Computed values

Compound & Space group & System & Method & Workfunction [eV] \\
\hline
(110)-oriented tetragonal Zr2PdGa surface & P4/mmm, #123 & 8.5-Å-thick slab & r2SCAN+SOC & 3.81 \\
Ta2Mo3 & P4/mmm & (110) surface, 4.5 Å film & r2SCAN & 4.55 \\
(10-10)-oriented hexagonal Y6GaSb2 surface & P-62m, #189 & 21.2-Å-thick slab & PBEsol & 3.18 \\
(10-10)-oriented rhombohedral Sc4Pd2AuGa surface & R-3m, #166 & 4.0-Å-thick slab & MS1 & 3.23 \\
(11-20)-oriented hexagonal YZrB4 surface & P6/mmm, #191 & 9.6-Å-thick slab & SG4 & 3.22 \\
VSn2S6 & R-3 & sheet, 2 layers & rVV10 & 6.20 \\
AmP & Fm-3m & (110) surface, 11.9 Å film & PBEsol+D4 & 3.24 \\
(11-20)-oriented hexagonal SrAgCu surface & P-6m2, #187 & 11.2-Å-thick slab & HSE06 & 3.00 \\